First-principles data

- Ag2HgSnSeS3 (space group Cm), (110) surface: r2SCAN meta-GGA surface energy per unit area 0.30 J/m²
- InBi₃Se₆ (space group R3m), neutral selenium vacancy (VSe): r2SCAN+rVV10 ΔM_tot per vacancy 0.00 Bohr magnetons
- Ba₂K₂Te₂O₉ (space group P6₃/mmc): r2SCAN meta-GGA atomic volume 17.5 Å3/atom
- Ag2Mo2O7 (space group P-1), (101) surface: r2SCAN meta-GGA surface energy per unit area 0.36 J/m²